formula, symmetry, case, functional, remark, result
Cu₇Ge, "Immm, orthorhombic", -, r2SCAN, -, average DOS within approximately ±0.4 eV of the Fermi level 0.275 states/eV per atom
HfAuIn, "P6̄m2, hexagonal", "substitutional Cu impurity at the Au site, 1 in 12", PBEsol, doubtful, average DOS within approximately ±0.4 eV of the Fermi level 0.484 states/eV per atom
YSi₃, "I4/mmm, tetragonal", "substitutional Gd impurity at the Y site (site 1 of 2), 1 in 8", r2SCAN, -, average DOS within approximately ±0.4 eV of the Fermi level 0.337 states/eV per atom; spin polarisation of the electronic states near the Fermi level -0.72 %; net spin magnetic moment per cell 6.916 μ_B; largest on-site spin moment 7.035 μ_B
Mg₃TiRh₄, "P4/mmm, tetragonal", "substitutional Au impurity at the Rh site, 1 in 16", r2SCAN, -, average DOS within approximately ±0.4 eV of the Fermi level 0.327 states/eV per atom
PdNb₂Se₆, "C2/m, monoclinic", -, rVV10, -, average DOS within approximately ±0.4 eV of the Fermi level 0.249 states/eV per atom
TaCuGe, Pnma, -, HSE06, -, average DOS within approximately ±0.4 eV of the Fermi level 0.153 states/eV per atom
ZrTiFe₂, "P4/mmm, tetragonal", "neutral Ti vacancy, 32-atom cell", r2SCAN+SOC, "doubtful: the average over energy may be far from the value at the Fermi level itself, and can even change the other way", average DOS within approximately ±0.4 eV of the Fermi level 0.463 states/eV per atom
Sr3Pd2Al9, Immm, "Sn substituting for Al (4-fold site), 11.1% Sn", r2SCAN, -, average DOS within approximately ±0.4 eV of the Fermi level 0.375 states/eV per atom
MnNi₅P, "P4/mmm, tetragonal", "neutral P on the Mn site, 28-atom cell", TM, -, average DOS within approximately ±0.4 eV of the Fermi level 0.562 states/eV per atom; spin polarisation of the electronic states near the Fermi level 18.89 %; net spin magnetic moment per cell 13.92 μ_B; largest on-site spin moment 3.643 μ_B
Cr₅MnSi₂, "P4̄m2, tetragonal", "neutral Mn vacancy, 32-atom cell", optB88-vdW, -, average DOS within approximately ±0.4 eV of the Fermi level 0.799 states/eV per atom
T2-Ta₅B₂Si, "I4/mcm, tetragonal", "neutral Ta vacancy (4-fold site), 32-atom cell", r2SCAN-L, -, average DOS within approximately ±0.4 eV of the Fermi level 0.302 states/eV per atom
IrCo₂Ga, "F4̄3m, cubic", "substitutional Mn impurity at the Co site (next to 4 Co and 4 Ir), 25% Mn", vdW-DF-C09, -, average DOS within approximately ±0.4 eV of the Fermi level 0.861 states/eV per atom; spin polarisation of the electronic states near the Fermi level -18.17 %; net spin magnetic moment per cell 7.668 μ_B; largest on-site spin moment 2.979 μ_B
Ti₇VSi₈, "Pmmm, orthorhombic", -, SCAN+rVV10, -, average DOS within approximately ±0.4 eV of the Fermi level 0.584 states/eV per atom
TiIrCuAl₆, "P4mm, tetragonal", "neutral Al vacancy (next to 6 Al, 2 Cu and 2 Ir), 36-atom cell", HSE06, -, average DOS within approximately ±0.4 eV of the Fermi level 0.328 states/eV per atom
In₃AlAs₄, "R3̄m, rhombohedral", "neutral As vacancy (next to 3 Al and 3 In), 32-atom cell", PBEsol, doubtful, average DOS within approximately ±0.4 eV of the Fermi level 0.406 states/eV per atom
Cu₂HgSnSeTe₃, "Cm, monoclinic", -, r2SCAN, -, average DOS within approximately ±0.4 eV of the Fermi level 0.125 states/eV per atom
HfZrFe₄, "F4̄3m, cubic", "substitutional Mn impurity at the Fe site, 1 in 16", v2-sregTM, -, average DOS within approximately ±0.4 eV of the Fermi level 0.734 states/eV per atom; spin polarisation of the electronic states near the Fermi level -2.64 %; net spin magnetic moment per cell 24.98 μ_B; largest on-site spin moment 1.969 μ_B
Sc2BiTe, R3m, "neutral C interstitial, 28-atom cell", r2SCAN, -, average DOS within approximately ±0.4 eV of the Fermi level 0.473 states/eV per atom
Nb2TiVS6O2, C2/m, -, MS0, -, average DOS within approximately ±0.4 eV of the Fermi level 0.179 states/eV per atom; spin polarisation of the electronic states near the Fermi level 27.09 %; largest on-site spin moment 1.902 μ_B
CoNi₇Ge₄, "Pm, monoclinic", -, AM05, -, average DOS within approximately ±0.4 eV of the Fermi level 0.492 states/eV per atom
CuTeSe, "P2₁3, cubic", -, r2SCAN, -, average DOS within approximately ±0.4 eV of the Fermi level 0.617 states/eV per atom
Ba₃Pt₇B₂, "C2/m, monoclinic", "substitutional C impurity at the B site, 1 in 6", EV93, -, average DOS within approximately ±0.4 eV of the Fermi level 0.324 states/eV per atom
Ca₄Ag₃Ge, "R3̄m, rhombohedral", "neutral B interstitial defect, 32-atom cell", LDA, -, average DOS within approximately ±0.4 eV of the Fermi level 0.471 states/eV per atom
Y₂Fe₃Al, "R3̄m, rhombohedral", "substitutional Zr impurity at the Y site, 1 in 8", PBEsol, -, average DOS within approximately ±0.4 eV of the Fermi level 0.969 states/eV per atom; spin polarisation of the electronic states near the Fermi level -20.52 %; net spin magnetic moment per cell 14.46 μ_B; largest on-site spin moment 1.578 μ_B